Calculated properties

Compound & Symmetry & System & Method & Remark & Result \\
\hline
OsAl & Pm-3m & (110) surface, 6.4 Å film & HSE06 & - & DOS near EF (about ±0.2 eV) 0.636 states/eV per atom \\
TiCoGa2 & - & thin (001)-oriented layer, ca. 9 Å thick, in the ordered crystal's own setting & r2SCAN & - & DOS near EF (about ±0.2 eV) 0.393 states/eV per atom \\
Zr2Si & I4/mmm & (100) surface, 3.9 Å film & LDA & - & DOS near EF (about ±0.2 eV) 1.420 states/eV per atom \\
tetragonal Zr4AgZn (101) surface & P4/mmm & t_film = 9.4 Å & r2SCAN & - & DOS near EF (about ±0.2 eV) 1.002 states/eV per atom \\
tetragonal Ag4Al (100) surface & I4/m & t_film = 9.5 Å & HSE06 & doubtful & DOS near EF (about ±0.2 eV) 0.271 states/eV per atom \\
tetragonal Ir8Al (001) surface & I4/mmm & t_film = 7.7 Å & PBEsol & - & DOS near EF (about ±0.2 eV) 1.224 states/eV per atom \\
tetragonal NiCu2Si (100) surface & I-4m2 & t_film = 5.4 Å & PBEsol & doubtful & DOS near EF (about ±0.2 eV) 0.520 states/eV per atom \\
tetragonal WRh4Pt4 (001) surface & I4/mmm & t_film = 7.8 Å & LDA & - & DOS near EF (about ±0.2 eV) 1.147 states/eV per atom \\
Nb2Cu & - & (001) film, about 9 Å thick & PBEsol+SOC & - & DOS near EF (about ±0.2 eV) 1.082 states/eV per atom \\
tetragonal WRu2Al & P4/mmm & - & r2SCAN+rVV10 & - & DOS near EF (about ±0.2 eV) 0.521 states/eV per atom; Fermi velocity averaged over the Fermi surface 5.213 10⁵ m/s \\
orthorhombic Ba6Mg5Ag (100) surface & Cmmm & t_film = 9.0 Å & r2SCAN & - & DOS near EF (about ±0.2 eV) 1.086 states/eV per atom \\
tetragonal ScSbSe (110) surface & P4/nmm & t_film = 13.4 Å & HISS & doubtful & DOS near EF (about ±0.2 eV) 0.387 states/eV per atom \\
monoclinic Pt2AgB (100) surface & P21/m & t_film = 11.2 Å & HSEsol & - & DOS near EF (about ±0.2 eV) 0.243 states/eV per atom \\
trigonal Nb2CN & P3m1 & - & HSE06 & - & DOS near EF (about ±0.2 eV) 0.303 states/eV per atom \\
orthorhombic Ag2SnSe3 & Imm2 & - & HLE17 & - & DOS near EF (about ±0.2 eV) 0.053 states/eV per atom \\
CsCuF3 & P4/mbm & (100) surface, 12.9 Å film & PBEsol+D3 & - & DOS near EF (about ±0.2 eV) 0.222 states/eV per atom; spin polarization near the Fermi level 0.49 %; maximum atom-resolved spin moment 0.027 Bohr magnetons \\
monoclinic Y5S6 (010) surface & C2/m & t_film = 17.3 Å & r2SCAN & - & DOS near EF (about ±0.2 eV) 0.388 states/eV per atom \\
HfPt2Au & - & thin (110)-oriented layer, slab thickness of about 12 Å & LDA & - & DOS near EF (about ±0.2 eV) 0.347 states/eV per atom \\
triclinic Fe2Sn13 (001) surface & P-1 & t_film = 15.7 Å & PBEsol & - & DOS near EF (about ±0.2 eV) 0.564 states/eV per atom \\
Ce2Ru2Al & Cmce & - & PBEsol & - & DOS near EF (about ±0.2 eV) 1.458 states/eV per atom \\
V3Mo3Si2 & R32 & (10-10) surface, 3.9 Å film & PBEsol & - & DOS near EF (about ±0.2 eV) 1.016 states/eV per atom \\
rhombohedral MgB (11-20) surface & R-3m & t_film = 9.4 Å & HSE06 & doubtful & DOS near EF (about ±0.2 eV) 0.285 states/eV per atom \\
tetragonal Ni4Cu5 (101) surface & I4/mmm & t_film = 9.5 Å & r2SCAN+rVV10 & - & DOS near EF (about ±0.2 eV) 0.752 states/eV per atom; spin polarization near the Fermi level -51.41 %; maximum atom-resolved spin moment 0.783 Bohr magnetons \\
tetragonal YAuBi2 & P4/nmm & - & r2SCAN & - & DOS near EF (about ±0.2 eV) 0.377 states/eV per atom \\
orthorhombic GaAl2PAs2 & Immm & - & v2-sregTM & - & DOS near EF (about ±0.2 eV) 0.399 states/eV per atom \\
tetragonal Ir3Rh (100) surface & I4/mmm & t_film = 9.5 Å & BLYP & - & DOS near EF (about ±0.2 eV) 1.176 states/eV per atom \\
trigonal Rh2Co3Ni (11-20) surface & P3m1 & t_film = 3.9 Å & PBEsol+SOC & - & DOS near EF (about ±0.2 eV) 1.634 states/eV per atom; maximum atom-resolved spin moment 1.955 Bohr magnetons; maximum absolute m_orb over all atomic sites 0.097 Bohr magnetons \\
LaCuNiGe2 & P4/nmm & (100) surface, 8.4 Å film & LDA & - & DOS near EF (about ±0.2 eV) 0.640 states/eV per atom \\
orthorhombic Sc2Ag3Ga2 & Cmmm & - & r2SCAN & - & DOS near EF (about ±0.2 eV) 0.521 states/eV per atom \\
tetragonal Ir3Ni (100) surface & I4/mmm & t_film = 5.6 Å & optPBE-vdW & - & DOS near EF (about ±0.2 eV) 1.495 states/eV per atom \\
monoclinic NbRh & P2/m & - & OFR2 & - & DOS near EF (about ±0.2 eV) 0.988 states/eV per atom \\
trigonal Ti2C (dititanium carbide) & P-3m1 & - & vdW-DF3-opt2 & - & DOS near EF (about ±0.2 eV) 0.798 states/eV per atom; Fermi velocity averaged over the Fermi surface 2.400 10⁵ m/s \\